According to PBEsol, the (100) surface of ZrCuGeAs (P4/nmm, no. 129) (thickness t = 9.2 Å) has a work function of 4.5 eV.
According to PBEsol, the (001) surface of MgTi4O8 (F-43m) (8.4 Å film) has a work function of 3.3 eV.
At the PBEsol level, the (010) surface of VRuO₃ (P1̄, no. 2) (thickness t = 16.9 Å) (remark: doubtful) shows a work function of 4.4 eV.
At the HSE06 level, the (010) surface of La₂Cu₂O₅ (Pbam, no. 55) (thickness t = 10.4 Å) (remark: doubtful) shows a work function of 4.0 eV.
At the HSE06 level, the (0001) surface of Ag2Al3 (R-3m) (10.8 Å film) shows a work function of 4.4 eV.
At the HSE12+SOC level, the (110) surface of Ti₂TaGe (P4/mmm, no. 123) (thickness t = 11.7 Å) shows a work function of 4.6 eV.
At the HSE06 level, the (010) surface of MnIr5 (Cmmm) (22.7 Å film) (remark: doubtful) shows a work function of 5.4 eV.
According to r²SCAN, the (101) surface of Ta5WRu4 (P4/mmm) (9.4 Å film) has a work function of 4.3 eV.
According to r²SCAN, a (001) film of Au4Cu2Zn3 (about 12 Å thick (on the ordered crystal's own axes)) has a work function of 4.6 eV.
At the HISS level, the (100) surface of MgLa₂Y (C2/m, no. 12) (thickness t = 5.2 Å) shows a work function of 2.9 eV.
At the r²SCAN level, the (110) surface of Pt₅Ge (C2/m, no. 12) (thickness t = 4.5 Å) shows a work function of 5.4 eV.
At the r2SCAN+D3(BJ) level, a sheet of TiSTe (P2/m) (2 layers) shows a work function of 5.2 eV.
According to HSEsol, the (110) surface of Ca₂PtPd (Fm3̄m, no. 225) (thickness t = 7.3 Å) has a work function of 3.4 eV.
At the PBEsol level, the (110) surface of Y2NiZn (Fm-3m) (12.1 Å film) shows a work function of 3.3 eV.
According to r²SCAN, the (100) surface of YCuAs₂ (I4/mmm, no. 139) (thickness t = 5.8 Å) has a work function of 4.5 eV.
At the r²SCAN level, the (110) surface of Rh4CoGa5 (P4/mmm) (8.4 Å film) (remark: doubtful) shows a work function of 4.8 eV.
At the WC level, the (110) surface of LaPtAs (I4₁md, no. 109) (thickness t = 4.5 Å) shows a work function of 3.2 eV.
According to r²SCAN, the (101̄1) surface of Cu₂Sb₃ (R3̄c, no. 167) (thickness t = 14.0 Å) has a work function of 4.5 eV.
At the r²SCAN level, the (100) surface of USi2 (I41/amd) (3.8 Å film) shows a work function of 3.3 eV. As measured, USi2 (phase not stated) has a work function of 3 eV (thermionic emission).
According to r²SCAN, the (001) surface of CaIn₃Bi₂ (C2/c, no. 15) (thickness t = 8.9 Å) (remark: doubtful: the cells may differ in a second way, such as a distortion that only some of them made, so their differences needn't come from the stated change) has a work function of 3.9 eV.
According to HSE06, the (001) surface of Pd₃AgZn (C2/m, no. 12) (thickness t = 14.1 Å) has a work function of 4.3 eV.
At the sX-LDA level, the (001) surface of BaIn₂Ir₄Sn₄ (I4̄2m, no. 121) (thickness t = 9.6 Å) (remark: doubtful: the k-mesh, or the interpolation on it, may be too coarse) shows a work function of 4.6 eV.
According to r²SCAN, the (101̄0) surface of Ba₂Mg₆Sn₃ (P6̄2m, no. 189) (thickness t = 7.6 Å) has a work function of 3.1 eV.
At the HSE06 level, the (110) surface of FeRh2Al3 (P4/mmm) (4.1 Å film) shows a work function of 4.6 eV.
According to PBEsol, the (100) surface of LaCu₂P₂ (I4/mmm, no. 139) (thickness t = 5.8 Å) has a work function of 4.0 eV.
According to PBEsol, a (10-10) film of CoPt₂O₆ (~13 Å thick, indexed on the ordered crystal's axes, outermost O replaced by Se) has a work function of 5.4 eV.
According to r2SCAN+rVV10, the (001) surface of ZrNiGe (Pnma, no. 62) (thickness t = 3.6 Å) has a work function of 3.6 eV.
According to LDA, the (101) surface of Ti₄GeSi (P4/mcc, no. 124) (thickness t = 7.7 Å) has a work function of 3.7 eV.
According to HSE06, the (110) surface of TiWCr₂N₂ (P4mm, no. 99) (thickness t = 8.3 Å) has a work function of 3.8 eV.
According to LDA, the (100) surface of SrCrNiP₂ (I4̄m2, no. 119) (thickness t = 7.6 Å) (remark: doubtful) has a work function of 3.9 eV.
At the PBEsol level, the (110) surface of FePdAl₂ (P4/mmm, no. 123) (thickness t = 6.2 Å) shows a work function of 4.9 eV.
According to HSE06, the (110) surface of MnAu₂Ga (Fm3̄m, no. 225) (thickness t = 6.7 Å) has a work function of 4.6 eV.